Computed values

compound	space group	method	mass density [g/cm3]	energy relative to competing phases [meV per atom]	energy of cohesion [eV/atom]
Cs2MgS3	Cc	r²SCAN+rVV10	3.29	74	3.38